First-principles data

crystal  symmetry  functional  computed smallest direct band-gap energy Eg,dir [eV]
monoclinic BiO(HCO2)  P21/m  r²SCAN+D4  3.61
NaReO4  I41/a  hybrid DFT (HSE06)  5.13
rhombohedral As2 Li4 Sr1  R-3m  hybrid DFT (HSE06)  2.15
triclinic F3 N3 O2 Zr4  P1  hybrid DFT (HSE06)  3.97